Calculated properties

When VGaF3 (space group Pm-3m, no. 221) (+2% isotropic strain within the (001) plane) is calculated with PBEsol+U, the largest spin moment on one atom is 2.744 μB. When PbVS3 (space group Cmc21, no. 36) (alternating spin-up and spin-down (100) planes) is calculated with r2SCAN, the largest spin moment on one atom is 0.996 μB. When Rb3ErV2O8 (space group P-3m1, no. 164) is calculated with r2SCAN (remark: not the ground state), the largest spin moment on one atom is 2.927 μB. We ran MS-PBEl on PbMn2F6 (space group P-31m) (on the lattice of PbCo2F6) and found that its largest spin moment on one atom is 4.595 μB. We ran HSE06 on CuMnGaS3 (space group P1, no. 1) (magnetic moments in a 90° spiral) and found that its largest spin moment on one atom is 4.410 μB and its energy relative to the parallel start is -2.423 meV per Mn atom. When BaCoF6 (space group R-3m) is calculated with r2SCAN, the largest spin moment on one atom is 3.474 μB. We ran HSE06 on Ga2CrTeO8 (space group Cmmm, no. 65) (fixed In2CrTeO8 cell) and found that its largest spin moment on one atom is 2.293 μB. We ran r²SCAN+rVV10 on C8H20AsLiO4 (space group C2/c) (at 12 GPa) and found that its largest spin moment on one atom is 0.759 μB. We ran PBEsol on Cs2FeF5 (space group P4/mmm, no. 123) (fixed Rb2FeF5 cell) and found that its largest spin moment on one atom is 4.048 μB. We ran HSE06 on MnNiS2 (space group R-3m, no. 166) and found that its largest spin moment on one atom is 2.418 μB. When Rb2ReCl6 (space group Fm-3m, no. 225) (fixed K2ReCl6 cell) is calculated with r2SCAN, the largest spin moment on one atom is 2.479 μB and the median energy of the optical transitions is 9.421 eV. We ran r2SCAN on Rb2MgMnF6 (space group P4/mmm, no. 123) (+1.5% isotropic strain within the (001) plane) (remark: not the ground state) and found that its largest spin moment on one atom is 4.620 μB, its energy relative to the unstrained cell is 2.304 meV/atom and its mean in-plane stress, positive in tension is 2.039 GPa. When Zr2FeIn3 (space group P63/mmc) is calculated with optB86b-vdW (remark: not the ground state; doubtful), the largest spin moment on one atom is 2.057 μB. We ran PBEsol+U on HgMn3Se3Te (space group P3m1, no. 156) (moments aligned ferromagnetically) and found that its largest spin moment on one atom is 4.602 μB. We ran SOGGA on double perovskite Ca2CoWO6 (alternating spin-up and spin-down (001) planes) and found that its largest spin moment on one atom is 2.549 μB. When K3ErV2O8 (space group P-3m1) is calculated with PBEsol, the largest spin moment on one atom is 2.884 μB. We ran HSEsol on HfVSe3Te (space group Pm, no. 6) (moments aligned ferromagnetically) and found that its largest spin moment on one atom is 1.754 μB. When EuRuC2 (space group Cmcm) is calculated with PBE+U, the largest spin moment on one atom is 6.680 μB. When Sr3Ru2O7 (space group I4/mmm) (+2% biaxial strain in the (110) plane) is calculated with HISS, the largest spin moment on one atom is 1.312 μB. We ran HLE17 on Sc3FeSe6 (space group R-3, no. 148) and found that its largest spin moment on one atom is 3.639 μB. We ran HSE06+D3(BJ) on CuF3 (space group C2/m, no. 12) (strained +4.5% in shear between [010] and [001]) and found that its largest spin moment on one atom is 1.185 μB. When Cu2ZnVS4 (space group I-42m, no. 121) (fixed Cu2ZnSnS4 cell) is calculated with HSE06, the largest spin moment on one atom is 1.266 μB. We ran HSE06 on Na3RhO4 (space group I4/mmm, no. 139) and found that its largest spin moment on one atom is 0.895 μB. When Ca2MnN3 (space group P-1, no. 2) is calculated with PBEsol, the largest spin moment on one atom is 0.645 μB.